{"compound": "pristine Ta(110) surface", "system": "reaction F* + H* → HF (ligand's removal by adsorbed hydrogen; following HF → F* + H*), in-plane supercell area 1.23 nm²", "method": "RPBE//r²SCAN+rVV10", "remark": "not checked against measurements", "reaction energy including product desorption [eV]": 2.39, "energy change of reaction up to the adsorbed products [eV]": 2.34, "E_des of the gaseous product [eV]": 0.04}
{"compound": "wurtzite AlN", "space_group": "P63mc", "system": "Zr on Al's site, charge -1, spin 1, about C3v symmetry", "method": "r²SCAN on HSE06 geometries", "net spin magnetization summed over all Al sites [electrons]": 0.44, "net spin magnetization summed over all N sites [electrons]": 0.50, "net spin magnetization summed over all Zr sites [electrons]": 1.06}
{"compound": "diffusion of the substitutional Ta–Ni-vacancy pair along the Σ3 (112)[1-10] STGB of CsCl-type NiAl", "method": "PBEsol", "remark": "not checked against measurements; a path might leave an antisite behind; a lower path may exist", "migration activation energy Ea,m parallel to [1-10] [eV]": 2.75, "migration activation energy Ea,m parallel to [11-1] [eV]": 2.91, "minimum migration barrier over directions, relative to the bulk value [eV]": 0.12, "migration barrier in the easiest direction minus the bulk's, plus the segregation energy [eV]": -0.79}
{"compound": "6-atom Sb cluster adsorbed on H-passivated Si(100)-2×1, one H bonded to every dimer atom", "system": "most stable cluster geometry obtained, surface reaction not included", "method": "r²SCAN+rVV10", "remark": "this method missed its lab check; rests on an intact structure that is metastable against reacting with the surface", "per-atom dissociation energy of the supported cluster into isolated adatoms [eV]": 2.13, "detachment energy of one atom to an isolated adatom [eV]": 2.71, "binding energy per atom relative to free atoms (positive = bound) [eV]": 2.35, "splitting energy into 4-atom + 2-atom adsorbed clusters [eV]": 1.56, "splitting energy into 3-atom + 3-atom adsorbed clusters [eV]": 2.87}
{"compound": "WO2Cl2* + Si* → WO2Cl* + SiCl* on tetragonal WSi2(112) (Si termination, precovered with 14.5 Si per nm²)", "system": "slab cell with a surface area of 1.24 nm²", "method": "harmonic transition-state theory on r²SCAN+rVV10//rev-vdW-DF2", "remark": "the same calculation in rev-vdW-DF2 missed its lab check on clean surfaces' barriers; the surface itself rearranges; the search may have missed a lower arrangement of the layer; only an estimate, as no saddle converged; may be too fast, as any rise to the separated fragments isn't counted", "log10 of the forward reaction rate per site in s⁻¹ at unit coverages and 200 °C": 5.4, "log10 of the forward reaction rate per site in s⁻¹ at unit coverages and 300 °C": 6.6, "log10 of the forward reaction rate per site in s⁻¹ at unit coverages and 400 °C": 7.4}
{"compound": "a-InGaZnO (In:Ga:Zn = 2:3:1)", "system": "O atom (neighbours Ga at 1.86 Å (which has 4 O), Ga at 1.95 Å (5 O), In at 2.16 Å (4 O); 3.64 Å from the defect) at interstitial H (charge -1; as H on metal; nearest metals In at 1.7 Å, Zn at 2.7 Å, Zn at 2.9 Å, Ga at 3.3 Å and Ga at 3.8 Å)", "method": "r²SCAN", "remark": "not checked against measurements; a learned potential made the glass; usually not the lowest form at this charge; includes a lasting rearrangement of the glass; without the cell's charged background, about 0.2 eV higher per unit of positive charge; with the core hole its sign may differ", "initial-state contribution to the O 1s binding energy shift from the average over O atoms in the defect-free film [eV]": 0.31, "O 1s binding energy shift without final-state effects, relative to the same atom in the absence of the defect [eV]": 1.32}
{"compound": "a P vacancy near the interface of pseudomorphic In0.5Ga0.5As on InP(001)", "system": "2.3 Å into the InP from interface 1, at a site bonded to 4 In", "method": "HSE06", "remark": "one site in one model; this method missed its lab check", "A_iso(115In) of the atom with the highest spin population, q = 0 [MHz]": 2979.8}
{"compound": "wurtzite GaN", "system": "complex formed by an In dopant on a Ga site and a Li dopant on a Ga site, charge 0, spin 1, about C1 symmetry, nucleus: Ga with 4 N at 1.91 to 1.96 Å, 1.96 Å from the atom with the most spin", "method": "PBEsol on HSE06 geometries", "⁶⁹Ga quadrupolar coupling constant CQ [MHz]": 11.2, "Voronoi spin population of the atom [electrons]": 0.001}
{"compound": "Ir(111)-(2×2)-O (θ = 1/4, fcc sites)", "system": "O atom (in C4CrO4; bonded to C, and to Ir of the surface) of reacted Cr(CO)6 (split into C4CrO4 (on Ir), CO2 (with O from the slab, with no bond to the surface) and CO (on Ir)), adsorbate coverage of 0.98 per nm²", "method": "r²SCAN on r²SCAN+rVV10 geometries", "remark": "other products may be lower", "ground-state Bader charge of O [e]": -1.13, "net Bader charge of the core-ionized oxygen atom, core-hole charge included [e]": -0.74, "adsorbate Bader electron gain in the core-hole state (overstates charge transfer)": 0.81}
{"compound": "wurtzite CdSe (P6₃mc) in which 1.39% of the Se sites hold Br, a dopant density of 2.4×10²⁰ cm⁻³", "system": "ordered neutral dopants, r2SCAN+rVV10 lattice parameters of the pristine host, spin-orbit coupling neglected", "method": "r²SCAN", "remark": "the same calculation in HSE06 missed its lab check", "Burstein–Moss shift ΔEBM (undoped host, rigid bands, same electron concentration) [eV]": 0.905, "rigid-band electron optical effective mass of the undoped host at equal carrier density [m₀]": 0.260, "unscreened ħω_p (undoped host, rigid bands, same electron concentration) [eV]": 1.14}
{"compound": "hexagonal NbN", "space_group": "P-6m2", "system": "Os diffusion via vacancies, N-substitutional, in a pair with V_N, rich limits at Δμi = 0 or zero vacancy formation energy, whichever is reached first, without other compounds", "method": "optB86b-vdW on r²SCAN geometries", "remark": "the same calculation in r2SCAN missed its lab check; may not be converged with the cell's size; diffusion in real samples may be far faster", "diffusion activation energy at the equilibrium vacancy concentration under Nb-rich conditions [eV]": 3.26, "diffusion activation energy at the equilibrium vacancy concentration under N-rich conditions [eV]": 5.93}
{"compound": "amorphous phase of Hf2Si2O5N2", "system": "reaction Hf-O + NH3 → Hf-NH2 + H-O of one molecule with one Hf-O bond, at one 2.03 Å bond picked as typical, with the attacked Hf bonded to 5 O and 1 N, and the leaving O to 1 Si and 2 Hf at angles of 84° and 131° to the bond, at the transition state", "method": "r²SCAN+rVV10", "remark": "a learned potential made the glass; other bonds change too; the attacked bond doesn't fully break", "Bader atomic charge Q of the attacked hafnium centre [e]": 2.63, "AIM charge on the departing oxygen atom [e]": -1.44, "q_Bader(N of the molecule) [e]": -1.35, "Bader charge of the transferred hydrogen [e]": 0.62}
{"compound": "bixbyite Y2O3", "system": "complex formed by a Ge dopant on an Y site and a Hf dopant on an Y site, charge -1, spin 1/2, on the Y site with 6 O at a mean 2.28 Å and the Y site with 6 O at a mean 2.28 Å, about C1 symmetry, nucleus: Y with 6 O at 2.27 to 2.33 Å, 3.3 Å from the atom with the most spin", "method": "PBEsol on HSE06 geometries", "Voronoi spin population of the atom [electrons]": 0.065}
{"compound": "TaB2", "space_group": "P6/mmm", "system": "C migration by the interstitial mechanism", "method": "r²SCAN", "remark": "not checked against measurements; the real crystal is probably full of vacancies, unlike this ideal one", "classical (001) in-plane migration barrier (no ZPE) [eV]": 0.63, "migration energy Em within the (001) plane including zero-point energy [eV]": 0.59}
{"compound": "the aqueous cleavage of the Si-O bond of Si(NH2)(OH)2-OSiH3 (a cluster model of silicon oxynitride) by OH⁻ with N(CH3)4⁺", "system": "3 further explicit waters, etchant at 1 mol/L, its parts already together, associative path", "method": "r²SCAN-D4/SMD//B3LYP-D4", "remark": "this method missed its lab check", "largest free energy barrier at 25 °C measured from the reactants or any preceding minimum [kJ mol⁻¹]": 54.3, "log10 of the Eyring rate constant per bond (s⁻¹) at 25 °C and 1 M preassociated etchant": 3.3}
{"compound": "the reaction AlClI2* → AlClI* + I* on Al/Cu-terminated θ-CuAl2(101)", "method": "harmonic transition-state theory on rev-vdW-DF2", "remark": "this method missed its lab check on barriers", "log10 of the forward rate constant in s⁻¹ at 200 °C": 12.3, "log10 of the forward rate constant in s⁻¹ at 300 °C": 12.3, "log10 of the forward rate constant in s⁻¹ at 400 °C": 12.3, "log10 of the reverse reaction rate per site in s⁻¹ at unit coverages and 300 °C": 11.4, "log10 of the reaction probability per gas-surface collision at 300 °C": 0.0}